Crystal	Space group	System	Method	Remark	Result
inverse spinel magnesium orthostannate	Imma	-	rigid-ion Morse (force field)	-	atomic volume 11.6 Å^3/atom
Hf<sub>5</sub>TiIn<sub>2</sub>	C222	-	PET-OMAD-S (machine-learned potential)	-	enthalpy of formation -0.16 eV/atom
V<sub>4</sub>Mo<sub>3</sub>W	Fmmm	-	r2SCAN	-	a 6.154 Å; cell length b 8.466 Å; c 8.874 Å; density ρ 9.703 g/cm3; ⟨d<sub>NN</sub>⟩ 2.617 Å
CaCdOSe	P63mc	-	r2SCAN	-	a 3.935 Å; c 12.53 Å; density ρ 4.893 g/cm3; ⟨d<sub>NN</sub>⟩ 2.311 Å
Mg2Mn2S3Se	R3m	-	SOGGA	not the ground state	atomic volume 22.5 Å^3/atom
Ag2Ga2SSe3	R3m	on the lattice of In2Ga2SSe3	rVV10	-	electronic DOS in a window of about ±0.2 eV centered on the Fermi energy 0.798 states/eV per atom
HfNb2VN4	P3m1	-	PBEsol	-	electron-phonon resistivity at 300 K 28.7 μΩ·cm
Pb2MgSnTe4	R3m	-	PBEsol	without LO-TO splitting	top zone-centre optical mode 197 cm-1